First-principles data

Crystal	Space group	Method	Remark	B/G	Speed of sound (longitudinal) [km s⁻¹]	Shear-wave speed cs [km s⁻¹]	Mean acoustic wave velocity [km s⁻¹]	Debye temperature [K]	κ_min [W/m·K]
monoclinic C₉H₁₁NO₅	P2₁	r2SCAN+rVV10	-	2.12	3.90	2.10	2.34	343	1.1
orthorhombic CH₄N₃Rb	Pnma	r2SCAN+rVV10	-	2.08	4.16	2.25	2.51	349	1.0
orthorhombic Er₂SrSe₄	Pnma	r2SCAN+rVV10	-	1.90	3.96	2.20	2.45	244	0.52
monoclinic Ti₂Ga₂O₇	P2₁/c	r2SCAN	-	2.93	5.51	2.67	3.00	384	1.1
orthorhombic IrRuNiNb	Pmmm	r2SCAN	metallic, and in good metals electrons carry most of the heat	1.88	6.03	3.37	3.75	465	1.2
tetragonal SnGaAg₂La	P4/nmm	r2SCAN	metallic, and in good metals electrons carry most of the heat	2.72	3.85	1.91	2.15	225	0.53
tetragonal AlPt₄Y₂Si₃	P-4m2	r2SCAN	metallic, and in good metals electrons carry most of the heat	3.94	4.59	2.00	2.26	260	0.71
C4H4N4Cl2	P21/c	r2SCAN+rVV10	-	2.31	3.64	1.90	2.13	282	0.82
Ta2Sb2S7	Imm2	r2SCAN+rVV10	-	1.16	3.33	2.11	2.32	235	0.49
Ca3NbO6	R-3	r2SCAN	metallic, and in good metals electrons carry most of the heat	2.86	6.68	3.26	3.66	449	1.2
tetragonal Ga₃Cu₄PtY₂	P-4m2	r2SCAN	metallic, and in good metals electrons carry most of the heat	4.04	4.27	1.84	2.08	242	0.67
MoAl5	P321	r2SCAN	metallic, and in good metals electrons carry most of the heat	1.31	7.96	4.90	5.40	650	1.6
triclinic GeB₂O₅	P1	r2SCAN+rVV10	-	1.47	4.32	2.58	2.86	366	0.97
orthorhombic Ga₆YCa₅	Immm	r2SCAN	metallic, and in good metals electrons carry most of the heat	2.25	4.19	2.21	2.47	255	0.58
FePtGaO6	P-31c	r2SCAN+U	-	2.22	6.31	3.35	3.74	511	1.5
triclinic FeBiOTe₂	P1	r2SCAN	metallic, and in good metals electrons carry most of the heat	1.74	2.60	1.48	1.65	172	0.38